Computed values

Compound & Space group & Method & ΔE$_{f}$ [eV/atom] \\
\hline
MnSi$_{2}$B$_{2}$O$_{8}$ & P-31c, no. 163 & r2SCAN+U & -2.8 \\